Calculated properties

- CaV2O6 in C2/m, +0.5% uniaxial strain along [001]: rev-vdW-DF2 atomic volume 13.9 Å³ per atom
- Sc2Se in I4/mmm, no. 139: HISS atomic volume 19.2 Å³ per atom